Computed values

Calculations on gas-phase negative ion formation via e⁻ + HNO → NH + O⁻ with B2GP-PLYP-D3(BJ)//ωB97X-D3(BJ) (remark: not checked against measurements) yield a thermochemical threshold energy at 0 K of 3.48 eV.

With B2GP-PLYP-D3(BJ)//ωB97X-D3(BJ), we obtain for the gas-phase dissociative ionization e⁻ + HCOOH → HCO⁺ + OH + 2 e⁻ (parent molecule: formic acid) (remark: this method's mean absolute error is over its lab check's limit) a thermochemical threshold energy at 0 K of 12.74 eV.

Calculations on the reaction SiCl2(NH2)(g) + e⁻ → SiCl2⁻(g) + NH2(g) with PBE0-D3(BJ)//ωB97X-D3(BJ) (remark: not checked against measurements) yield a thermochemical threshold energy at 0 K of 1.53 eV.

With B2GP-PLYP-D3(BJ)//ωB97X-D3(BJ), we obtain for the gas-phase dissociative ionization e⁻ + AlF3(NCMe) → AlF2(NCMe)⁺ + F + 2 e⁻ (NCMe: acetonitrile) (remark: not checked against measurements) a thermochemical threshold energy at 0 K of 12.93 eV.

With CCSD(T)//ωB97X-D3(BJ), we obtain for the gas-phase dissociative electron attachment e⁻ + AsCl2(OEt) → AsCl(OEt) + Cl⁻ (remark: not checked against measurements) a thermochemical threshold energy at 0 K of -0.13 eV.

With r²SCAN-D4//ωB97X-D3(BJ), we obtain for the gas-phase dissociative ionization e⁻ + BOF → BF + O⁺ + 2 e⁻ (remark: not checked against measurements) a thermochemical threshold energy at 0 K of 21.30 eV.

Calculations on the gas-phase dissociative electron attachment e⁻ + ZnMe(dmp) → Zn(dmp) + CH3⁻ (dmp: 3-dimethylaminopropyl) with B2GP-PLYP-D3(BJ)//ωB97X-D3(BJ) (remark: not checked against measurements) yield a thermochemical threshold energy at 0 K of 3.16 eV.

Calculations on gas-phase negative ion formation via e⁻ + AlHI → AlI⁻ + H with PBE0-D3(BJ)//ωB97X-D3(BJ) (remark: not checked against measurements) yield a thermochemical threshold energy at 0 K of 1.01 eV.

Calculations on the gas-phase dissociative ionization e⁻ + IrI3 → IrI2⁺ + I + 2 e⁻ with PBE0-D3(BJ)//ωB97X-D3(BJ) (remark: not checked against measurements; includes a large, rough spin-orbit shift; a ground state's spin is unsure) yield a thermochemical threshold energy at 0 K of 10.43 eV.

With r²SCAN-D4//ωB97X-D3(BJ), we obtain for the gas-phase dissociative electron attachment e⁻ + Rh(acac)(C4H6) → Rh(acac)⁻ + 1,3-C4H6 (acac: acetylacetonato, ligand: butadiene) (remark: not checked against measurements; a ground state's spin is unsure) a thermochemical threshold energy at 0 K of 2.64 eV.

Calculations on the gas-phase electron-impact dissociative ionization ZrOBr + e⁻ → O⁺ + ZrBr + 2e⁻ with r²SCAN-D4//ωB97X-D3(BJ) (remark: not checked against measurements; a ground state's spin is unsure) yield a thermochemical threshold energy at 0 K of 21.51 eV.

With r²SCAN-D4//ωB97X-D3(BJ), we obtain for the gas-phase dissociative electron attachment e⁻ + Co(acac)2 → Co(acac)⁻ + acac (acac: acetylacetonato) (remark: not checked against measurements) a thermochemical threshold energy at 0 K of 3.92 eV.

With CCSD(T)//ωB97X-D3(BJ), we obtain for the gas-phase dissociative ionization e⁻ + Mg(OEt) → Mg + OEt⁺ (rearranged) + 2 e⁻ (remark: not checked against measurements) a thermochemical threshold energy at 0 K of 8.88 eV.

Calculations on electron-impact ion-pair formation from gas-phase Sn(GeH3)Cl3 giving Sn(GeH3)Cl2⁺ and Cl⁻ with r²SCAN-D4//ωB97X-D3(BJ) (remark: not checked against measurements) yield a thermochemical threshold energy at 0 K of 7.66 eV.

Calculations on the gas-phase electron-impact dissociative ionization TiOI + e⁻ → I⁺ + TiO + 2e⁻ with r²SCAN-D4//ωB97X-D3(BJ) (remark: not checked against measurements; includes a large, rough spin-orbit shift) yield a thermochemical threshold energy at 0 K of 13.60 eV.

With B2GP-PLYP-D3(BJ)//ωB97X-D3(BJ), we obtain for the gas-phase ion-pair formation e⁻ + Rh(acac)(cod) → Rh(acac)⁻ + cod⁺ + e⁻ (acac: acetylacetonato, cod: 1,5-cyclooctadiene) (remark: not checked against measurements; the double hybrid and the other functionals disagree; a ground state's spin is unsure) a thermochemical threshold energy at 0 K of 12.31 eV.